Simulation summary

| formula | symmetry | case | method | remark | result |
|---|---|---|---|---|---|
| ScRh3C | Pm-3m | Mg substituting for Sc, 1 in 8 | DFT-HSE06 | doubtful: the moment doesn't fit the electron count, so bands are partly filled on this k-mesh | calculated E_LUMO − E_HOMO 0.000 eV; total spin moment per cell 1.25 μB; maximum local spin moment 0.070 μB |
| Hf5MoRu4 | P4/mmm | - | DFT-PBEsol | - | atomic volume 16.8 A^3/atom |
| CaGe3 | - | (101) thin film, thickness ≈ 13 Å, Ga substituted for the outermost Ge | DFT-r2SCAN | - | density of states N(E) averaged over approximately EF ± 0.2 eV 0.325 states/eV per atom |
| Ti3CrN4 | R-3m | - | DFT-HSE06 | - | calculated band gap 0.00 eV |
| YScAgCu | P4mm | (110) surface, 4.8 Å film | DFT-HSE06 | - | density of states N(E) averaged over approximately EF ± 0.2 eV 0.763 states/eV per atom |
| TiZr2O6 | P42/mnm, no. 136 | - | HISS | - | calculated band gap 5.03 eV |
| SrRh6As4 | P-6m2 | neutral Rh vacancy (11-fold site), 33-atom cell, from the pure elements | DFT-PBEsol | - | formation enthalpy 1.22 eV |
| Al2Ru3Ti | P-3m1, no. 164 | - | DFT-r2SCAN | - | density of states N(E) averaged over approximately EF ± 0.2 eV 0.562 states/eV per atom |
| InLa5Te4 | I4/m, no. 87 | neutral Te vacancy, vs. pure elements, 30 atoms/cell | optB88-vdW | - | formation enthalpy 4.22 eV |
| ordered NbMoS3.5Se0.5 | P3m1, no. 156 | Br incorporated on the S sublattice (site 1 of 7), on 1 of 21 sublattice sites | BEEF-vdW | - | density of states N(E) averaged over approximately EF ± 0.4 eV 0.347 states/eV per atom |
| BaCaBiBr | R-3m | neutral Br vacancy, 32-atom cell, from the pure elements | PET-OMat-S (machine-learned potential) | - | formation enthalpy 3.60 eV |
| TaZrScO6(100) | P42nm, no. 102 | film thickness 4.8 Å | DFT-HSE06 | - | surface energy σ 1.12 J/m2 |
| NiIrSr2O6(100) | I4/m, no. 87 | film thickness 8.2 Å | DFT-PBEsol | - | density of states N(E) averaged over approximately EF ± 0.2 eV 0.454 states/eV per atom; spin polarisation near the Fermi level -22.81 %; maximum local spin moment 1.287 μB |
| orthorhombic palladium monosilicide | - | Ti incorporated on the Pd sublattice, on 1 of 16 sublattice sites | TM | doubtful: it includes the strain energy of another functional's geometry | substitution energy E_sub 0.44 eV |
| CuMoO4 (cupric molybdate) | Cmcm, no. 63 | (100) surface, film thickness 8.4 Å | r²SCAN+rVV10 | - | WF 6.20 eV |
| ScAl5N6 | P31m | (10-10) surface, 4.8 Å film | HLE16 | - | E_vac − E_CBM 3.38 eV |
| InPtCe(10-10) | P-62m, no. 189 | film thickness 13.0 Å | DFT-PBEsol | - | WF 3.07 eV |
| CsZnAs | P63/mmc | neutral Zn-on-As antisite, 24-atom cell, from the pure elements | DFT-r2SCAN | - | formation enthalpy 2.72 eV |
| CaC12 | P6/mmm, no. 191 | ultrathin sheet, 3 layers thick | r²SCAN+D3(BJ) | - | average nearest-neighbor distance 1.525 Å; vertical distance between the top and bottom atoms 19.90 Å; mean interlayer spacing ⟨d⟩ 7.677 Å |
| MnCo2Al3 | P4/mmm | neutral Al-on-Mn antisite, 24-atom cell | DFT-PBEsol | - | density of states N(E) averaged over approximately EF ± 0.4 eV 0.547 states/eV per atom; spin polarisation near the Fermi level -10.28 %; total spin moment per cell 5.339 μB; maximum local spin moment 1.893 μB |
| MgSr2TeO6 | C2/m, no. 12 | Cl incorporated on the O sublattice (5-fold site), on 1 of 24 sublattice sites | r²SCAN+rVV10 | - | total spin moment per cell 1 μB; maximum local spin moment 0.147 μB |
| CuNiZr4 | I422, no. 97 | Ta incorporated on the Zr sublattice, on 1 of 16 sublattice sites | SOGGA | - | density of states N(E) averaged over approximately EF ± 0.4 eV 1.185 states/eV per atom |
| Ga2Mo2Ti | P4/mbm, no. 127 | - | r²SCAN+SOC | doubtful: it includes the strain energy of another functional's geometry | E_f -0.28 eV per atom |
| SnPbSe2 | R-3m, no. 166 | Br incorporated on the Se sublattice (next to 6 Pb), on 1 of 16 sublattice sites | optB86b-vdW | doubtful: it includes the strain energy of another functional's geometry | substitution energy E_sub -0.20 eV |